Calculated properties

## ScPd₄As₂ (space group P4₂/mnm)
r2SCAN-L results
remark: doubtful: it includes the strain energy of another functional's geometry
formation energy from the elements: -0.55 eV/atom

## Ag2CuAl (space group P4mm)
r²SCAN results
formation energy from the elements: -0.06 eV/atom

## Ca₄Pt₂Pd (space group R-3m)
LDA results
remark: doubtful: it includes the strain energy of another functional's geometry
formation energy from the elements: -0.75 eV/atom

## Mg₂NiS₃O (space group Amm2)
PBEsol results
formation energy from the elements: -1.08 eV/atom

## Cr₂B (space group Fddd)
r²SCAN results
formation energy from the elements: -0.19 eV/atom

## YTiIr₂Al (space group I-4m2)
optB86b-vdW results
remark: doubtful: it includes the strain energy of another functional's geometry
formation energy from the elements: -0.89 eV/atom

## Ca₄PdN₂ (space group Cmcm)
MS-B86bl results
remark: doubtful: it includes the strain energy of another functional's geometry
formation energy from the elements: -0.55 eV/atom

## SnTe2 (space group R-3m), sheet, 1 layer
SCAN+rVV10 results
formation energy from the elements: -0.01 eV/atom

## ordered TiBr₁.₅Cl₀.₅I (space group Pm)
r2SCAN+D3(BJ) results
remark: doubtful: it includes the strain energy of another functional's geometry
formation energy from the elements: -1.53 eV/atom

## V₁₀Mo (space group C2/m)
MACE-MPA-0 (machine-learned potential) results
formation energy from the elements: -0.03 eV/atom

## fluorite-type UN₂
LDA+SOC results
formation energy from the elements: -1.70 eV/atom

## Ru₂Sn₃Pb (space group Fmm2)
SevenNet-l3i5 (machine-learned potential) results
formation energy from the elements: -0.09 eV/atom